Calculated properties

Crystal  Space group  Theory  Unit-cell parameter a [Å]  c [Å]
SnHgSe<sub>2</sub>  R3m, No. 160  r²SCAN+D3(BJ)  4.172  23.97